Simulation summary

Calculations on the reaction Mo(PhEt)2* → Mo(cyclo[C(CHCH3)CHCHCHCHCH])(PhEt)* + H* on Mo(110) precovered with 4.6 CN per nm² (1.75 nm² cell, PhEt: ethylbenzene) with RPBE//rev-vdW-DF2 yield a reverse activation barrier from the separately adsorbed products of 0.19 eV.
Calculations on HCl* → Cl* + H* on Si-terminated tetragonal MoSi₂(112) with 9.7 preadsorbed N atoms per nm² (slab area 1.24 × 10⁻¹⁴ cm² per cell) with rev-vdW-DF2 (remark: this method missed its lab check on clean surfaces' barriers; the surface itself rearranges; the layer rearranges into a lower form than its reference; the layer has a lower arrangement that the search missed; the barrier may be too high, as the path starts above the reactants' lowest state; may include a further rebuilding of the surface) yield a reverse activation barrier from the separately adsorbed products of 2.70 eV.
With r2SCAN+rVV10//rev-vdW-DF2, we obtain for the splitting of surface-bound N₂H₄ into 2 surface-bound NH₂ fragments on the (0001) face of ruthenium already carrying 5.9 NH per square nanometer (slab area 1.02 × 10⁻¹⁴ cm² per cell) (remark: the same calculation in rev-vdW-DF2 missed its lab check on clean surfaces' barriers; the layer rearranges into a lower form than its reference) a reverse activation barrier from the separately adsorbed products of 2.31 eV.
With RPBE//rev-vdW-DF2, we obtain for the formation of Rh* and Cl* from RhCl* on the Rh(211) surface with Si preadsorbed at an areal density of 23.4 nm⁻² (slab area 1.07 × 10⁻¹⁴ cm² per cell) (remark: the surface itself rearranges; the layer rearranges into a lower form than its reference; an adsorbed state may be short-lived; the layer has a lower arrangement that the search missed; only an estimate, as no saddle converged; a reactant or product has no intact minimum; the top lies below the separated reactants or products) a reverse activation barrier from the separately adsorbed products of -0.15 eV.
With RPBE//rev-vdW-DF2, we obtain for the elementary step SiH₄* → SiH₃* + H* on the Si termination of C54-TiSi₂(111) at 8.8 nm⁻² Si precoverage (slab area 1.36 × 10⁻¹⁴ cm² per cell) a reverse activation barrier from the separately adsorbed products of 1.48 eV and an energy of the transition state relative to the gas-phase reactant of 1.11 eV.
With rev-vdW-DF2, we obtain for Al(CH₃)₃* → Al(CH₃)₂* + CH₃* on the Al/Sc-terminated Al₃Sc(111) surface with 16.4 preadsorbed Al atoms/nm² (slab area 1.16 × 10⁻¹⁴ cm² per cell) (remark: this method missed its lab check on clean surfaces' barriers; the surface itself rearranges; the layer rearranges into a lower form than its reference; an adsorbed state may be short-lived; only an estimate, as no saddle converged) a reverse activation barrier from the separately adsorbed products of 0.27 eV.